| Crystal | Symmetry | System | Functional | Relative mass increase Δm/m$_0$ for the first Al uptake step [%] |
|---|---|---|---|---|
| Y$_5$C$_2$Te$_3$ | P-6m2, no. 187 | species: Al, start: crystal | r2SCAN+rVV10 | 1.6 |